Computed values

| compound | symmetry | method | formation energy [eV atom⁻¹] |
|---|---|---|---|
| PtVSi | F4̄3m | GGA-PBE | -0.43 |